Computed values

Formula	System	Theory	Remark	Result
F at the Σ7 (321)[-111] symmetric tilt grain boundary in fcc Ir	substituting for Ir 1.8 Å from the boundary plane, one solute atom per 0.83 nm²	r²SCAN	this method missed its lab check	solute segregation energy, referenced to a substitutional site in bulk Ir (negative values favour segregation) -1.34 eV
gaseous AlH3(OH2)	name: aquatrihydridoaluminium	binary-encounter-Bethe (BEB) theory on Hartree-Fock orbitals with an ωB97M-V threshold	not checked against measurements	total electron-impact ionization cross section Q$_{ion}$(12 eV) 0.521 Å²; total electron-impact ionization cross section Q$_{ion}$(15 eV) 1.62 Å²; total electron-impact ionization cross section Q$_{ion}$(20 eV) 3.27 Å²; total electron-impact ionization cross section Q$_{ion}$(30 eV) 5.37 Å²; total electron-impact ionization cross section Q$_{ion}$(50 eV) 6.69 Å²; total electron-impact ionization cross section Q$_{ion}$(70 eV) 6.78 Å²